## magnesium zinc oxide (MgZnO2) in No. 115
PBEsol results
reciprocal of the direction-averaged inverse hole effective mass: 0.799 m_0

## potassium magnesium yttrium nitride (KMgYN2) in No. 115, at 1 GPa
TPSS results
reciprocal of the direction-averaged inverse hole effective mass: 2.442 m_0

## W3S5Se, freestanding sheet, +0.75% uniaxial strain along the shortest lattice vector
r2SCAN results
remark: doubtful
reciprocal of the direction-averaged inverse hole effective mass: 2.282 m_0

## strontium silver lead oxide (SrAg4PbO4) in No. 5
PBE results
reciprocal of the direction-averaged inverse hole effective mass: 1.396 m_0
isotropic shear modulus μ (Hill approximation): 10.93 GPa
polycrystalline Young's modulus (Hill): 29.64 GPa
polycrystalline Poisson's ratio ν (Hill average): 0.356
longitudinal sound speed in the polycrystalline material: 2.665 km/s

## YInSi2O7 in C2, -3% uniaxial strain along [001]
PBE results
reciprocal of the direction-averaged inverse hole effective mass: 2.250 m_0
E_strain: 4.549 meV per atom
uniaxial stress (tension positive): -3.556 GPa

## rock-salt AgCl
PBE+D3 results
reciprocal of the direction-averaged inverse hole effective mass: 0.689 m_0

## lithium lanthanum titanium oxide (LiLaTi2O6) in No. 121
PBE results
remark: doubtful
reciprocal of the direction-averaged inverse hole effective mass: 2.274 m_0

## low kalsilite (KAlSiO4), -3% (11-20) biaxial strain, out-of-plane dimension fixed
PBEsol results
remark: doubtful
reciprocal of the direction-averaged inverse hole effective mass: 2.020 m_0

## Pb2ZrTiO6 in Pmm2
PBEsol results
remark: doubtful
reciprocal of the direction-averaged inverse hole effective mass: 0.480 m_0

## Cd4TeS3 in P-43m
LDA results
reciprocal of the direction-averaged inverse hole effective mass: 0.171 m_0

## silver zinc gallium sulfide (AgZn2GaS4) in No. 31
PBEsol results
reciprocal of the direction-averaged inverse hole effective mass: 0.431 m_0

## potassium tin tungsten oxide (K2SnWO6) in No. 225
r2SCAN results
remark: doubtful
reciprocal of the direction-averaged inverse hole effective mass: 1.424 m_0

## ScBi2SbTe6 in No. 160, +2.4% (0001) biaxial strain, out-of-plane dimension fixed
PBE+D3(BJ) results
reciprocal of the direction-averaged inverse hole effective mass: 0.181 m_0
E_strain: 9.953 meV per atom
average in-plane stress (tensile positive): 1.993 GPa

## WMoS2Se2 in No. 6, +3% (001) biaxial strain, out-of-plane dimension fixed
PBE+D3(BJ) results
reciprocal of the direction-averaged inverse hole effective mass: 0.698 m_0
E_strain: 25.29 meV per atom
average in-plane stress (tensile positive): 7.018 GPa

## Y2SSe2 in No. 187
PBEsol results
reciprocal of the direction-averaged inverse hole effective mass: 0.277 m_0
isotropic shear modulus μ (Hill approximation): 15.46 GPa
polycrystalline Young's modulus (Hill): 42.71 GPa
C11: 92.04 GPa
C12: 77.97 GPa

## WMo3S8 in Imm2
vdW-DF-C09 results
reciprocal of the direction-averaged inverse hole effective mass: 0.684 m_0

## PbSiC2 in P-4m2
PBEsol results
reciprocal of the direction-averaged inverse hole effective mass: 0.249 m_0

## TiSi2O6 in C2
LDA+U results
reciprocal of the direction-averaged inverse hole effective mass: 2.703 m_0

## yttrium gallium aluminum nitride (YGaAlN3) in No. 44
revTPSS results
reciprocal of the direction-averaged inverse hole effective mass: 0.407 m_0

## magnesium cadmium sulfide (MgCd5S6) in No. 157, uniaxial strain ∥ [0001]: +3%, transverse dimensions constant
PBEsol results
reciprocal of the direction-averaged inverse hole effective mass: 0.392 m_0
E_strain: 5.769 meV per atom
uniaxial stress (tension positive): 2.773 GPa

## magnesium cadmium zinc telluride (MgCdZnTe3) in No. 156
PBE results
reciprocal of the direction-averaged inverse hole effective mass: 0.228 m_0
isotropic shear modulus μ (Hill approximation): 14.89 GPa
polycrystalline Young's modulus (Hill): 39.38 GPa
C11: 59.16 GPa
C12: 25.90 GPa

## TiSi3O8 in No. 156, under biaxial strain of +3% in the (10-10) plane
PBEsol results
reciprocal of the direction-averaged inverse hole effective mass: 1.437 m_0
E_strain: 19.30 meV per atom
average in-plane stress (tensile positive): 5.586 GPa

## barium strontium titanium oxide (BaSrTi2O6) in No. 123, uniaxially strained by +3% along [001]
PBEsol results
remark: doubtful
reciprocal of the direction-averaged inverse hole effective mass: 1.134 m_0

## MgGeSb2 in Pna21, +1% biaxial strain in the (001) plane, other dimensions held
PBE results
reciprocal of the direction-averaged inverse hole effective mass: 0.085 m_0

## BVO4 in I-4, at 6 GPa
PBE results
reciprocal of the direction-averaged inverse hole effective mass: 2.800 m_0

## Cd5Zn5S2Te8 in No. 8, under biaxial strain of +1% in the (100) plane
PBEsol results
reciprocal of the direction-averaged inverse hole effective mass: 0.173 m_0
E_strain: 1.549 meV per atom
average in-plane stress (tensile positive): 0.844 GPa

## 27R-SiC in No. 160, uniaxially strained by -0.8% along [1-100]
PBEsol results
reciprocal of the direction-averaged inverse hole effective mass: 0.695 m_0
E_strain: 0.985 meV per atom
uniaxial stress (tension positive): -3.758 GPa
observed: unstrained SiC (alpha, wurtzite, P63mc): hole mass 1 m_e (300 K)

## moganite (SiO2) in C2/c, +2% uniaxial strain along [001], other dimensions held
r2SCAN results
remark: doubtful
reciprocal of the direction-averaged inverse hole effective mass: 3.173 m_0

## scandium gallium aluminum nitride (ScGaAl2N4) in No. 6, under biaxial strain of -0.8% in the (001) plane
PBE results
remark: doubtful
reciprocal of the direction-averaged inverse hole effective mass: 1.450 m_0

## LaCuOS in P4/nmm, +0.5% biaxial strain in the (110) plane
PBE results
reciprocal of the direction-averaged inverse hole effective mass: 0.883 m_0
E_strain: 0.286 meV per atom
average in-plane stress (tensile positive): 0.666 GPa

## lead lanthanum niobium oxide (Pb2LaNbO6) in No. 12, under biaxial strain of -0.5% in the (010) plane
PBE results
remark: doubtful
reciprocal of the direction-averaged inverse hole effective mass: 0.882 m_0

## magnesium cadmium zinc telluride (MgCd2ZnTe4) in No. 156
PBEsol results
reciprocal of the direction-averaged inverse hole effective mass: 0.228 m_0
isotropic shear modulus μ (Hill approximation): 14.16 GPa
polycrystalline Young's modulus (Hill): 38.09 GPa
C11: 60.27 GPa
C12: 32.77 GPa